Calculated properties

A neutral Al-on-As antisite (site 2 of 3) in Al6PAs5 [#8] (36-site supercell) was studied in GGA-PBEsol, where its average outward breathing displacement of the defect's nearest neighbours equals 0.096 Å and its displacement d_max of the most displaced host atom equals 0.148 Å.
A neutral Al-on-Ag antisite in LiAgAl2S4 [I-42m] (40-atom cell) was studied in HSE, where its calculated largest eigenvalue gap in the neighborhood of the Fermi level equals 1.996 eV and its calculated E_gap (HOMO-LUMO) equals 1.419 eV.
BaMgBi2 [P4/nmm] was studied in SevenNet-0 (machine-learned potential), where its volume per atom equals 36 Å3/atom.
Within GGA-PBEsol, Cd at the Sn position (site 1 of 3) in Ba2Pt3AgSn4 [#115] (1 of 16 replaced) is found to have a mean density of states in a window of roughly ±0.4 eV centred on E_F of 0.513 states/eV per atom.
A neutral Ga-on-Ni antisite (site 2 of 2) in Ni2GaS3 [#9] (pure-element reservoirs, 36-atom supercell) was studied in HSE (remark: doubtful: it includes the strain energy of another functional's geometry), where its ΔE_f equals -1.4 eV.
Within GGA-PBEsol, the (100) face of Hf2Zn [#139] (8.0 Å slab) is found to have a vacuum work function of 3.7 eV.
A (11-20)-oriented film of CuO2Br (slab thickness of about 9 Å, indexed in the ordered cell, Cu atoms nearest the surface replaced with Co) was studied in r²SCAN, where its mean density of states in a window of roughly ±0.2 eV centred on E_F equals 0.446 states/eV per atom, its degree of spin polarisation around E_F equals -15.33 % and its largest on-site spin moment equals 2.070 μB.
TlIn2WO3F3 [#146] was studied in r²SCAN, where its lowest photon energy hν with α ≥ 10 μm⁻¹ equals 2.818 eV, its optical reflectance for 589 nm light equals 19.22 %, its real refractive index (589 nm) equals 2.561, its imaginary part of the refractive index at 589 nm equals 0.000, its real refractive index (193 nm) equals 1.901 and its imaginary part of the refractive index at 193 nm equals 0.951.
The (110) face of HfNbMn2 [#123] (8.7 Å slab) was studied in GGA-PBEsol, where its surface formation energy equals 2.6 J/m2.
Pb at the Ga position (site 2 of 2) in Rh4CuZnGa2 [#123] (1 of 8 replaced) was studied in GGA-PBEsol, where its substitution energy E_sub equals 1.8 eV.
In experiments on AlAs (F-43m), the band gap is 2.2 eV (298 K). Within revPBE0, zinc-blende AlAs [F-43m] is found to have a calculated largest eigenvalue gap in the neighborhood of the Fermi level of 2.955 eV and a calculated E_gap (HOMO-LUMO) of 2.955 eV.
Within MACE-MPA-0 (machine-learned potential), the (010) face of yttrium niobate [#13] (10.8 Å slab) is found to have a surface formation energy of 1.1 J/m2.
C54 RuAl2 was studied in HSE (remark: doubtful: it includes the strain energy of another functional's geometry), where its formation enthalpy equals -0.9 eV/atom.
Within r²SCAN+SOC, the (110) face of V2AuS4 [#44] (6.1 Å slab) is found to have a calculated band gap of 0.0 eV.
PtAg5 [#123] was studied in r²SCAN+SOC (remark: doubtful: it includes the strain energy of another functional's geometry), where its formation enthalpy equals 0.0 eV/atom.
Within r²SCAN, Hg at the Al position in CrAlF6 [#163] (1 of 6 replaced) is found to have a net μ_spin per cell of 17 μB and a largest on-site spin moment of 2.386 μB.
Within r²SCAN, the (10-10) surface of RuRh3 [P63/mmc] (9.3 Å film) is found to have an avg. NN distance r_NN of 2.620 Å, a slab thickness d between the centres of the outermost atoms of 7.531 Å and a shortest nearest-neighbor distance of 2.594 Å.
Sn at the Si position in epsilon-FeSi-type nickel monosilicide (6.25% Sn substitution) was studied in vdW-DF3-opt2, where its mean density of states in a window of roughly ±0.4 eV centred on E_F equals 0.370 states/eV per atom.
Within HISS, the (11-20) surface of InAl2PSb2 [P3m1] (4.3 Å film) (remark: doubtful: this k-mesh is coarse for a metal) is found to have an E_vac − E_VBM of 6.0 eV.
Within WC, Mg9La16Y2 [#12] (near pair) is found to have a mean density of states in a window of roughly ±0.4 eV centred on E_F of 1.232 states/eV per atom.
Within GGA-PBEsol, a neutral Rh vacancy in CrRh2Se4 [#2] (28-site supercell) is found to have a mean density of states in a window of roughly ±0.4 eV centred on E_F of 0.498 states/eV per atom, a degree of spin polarisation around E_F of 4.79 %, a net μ_spin per cell of 0.836 μB and a largest on-site spin moment of 2.655 μB.
Ta at the Nb position in NbPt5Pd2 [#139] (1 of 5 replaced) was studied in r²SCAN, where its substitution energy E_sub equals -0.3 eV.
Within GGA-PBEsol, the (100) face of manganese aluminum germanide [#62] (12.4 Å slab) is found to have a largest on-site spin moment of 3.044 μB.
Within DFT-LDA, a (001)-oriented film of MgRuO4 (~8 Å thick ({101} of the parent tetragonal lattice), outermost O replaced by Se) (remark: doubtful: the cells may be in different spin or electronic states, so their differences needn't come from the stated change) is found to have a net magnetic moment μ of 0.2 μB per atom.